{"formula": "a Ga vacancy with added H near the interface of SiO2 on the polar faces of GaN", "case": "3.3 Å into the GaN from interface 1, the Ga face, (0001), of GaN against SiO2", "xc": "HSE06", "remark": "one site in one model; this method missed its lab check", "isotropic N-14 hyperfine coupling of the atom with the most spin (charge state -1) [MHz]": 34.9}